First-principles data

MgZn2MnTe4 (I-42m, No. 121); HSE; decrease in HSE06 E_g on switching to the FM configuration 0.31 eV; HSE06 band gap in the ferromagnetic state 2.12 eV
Li2Rh4Sn3 (R-3m, No. 166); r²SCAN; magnetization M 0.0 μB per atom
Ba2B3O4F5 (P21); r²SCAN; magnetization M 0.0 μB per atom
Y2MgAs2 (P4/mbm, No. 127); GGA-PBE; cell volume per atom 23 Å³ per atom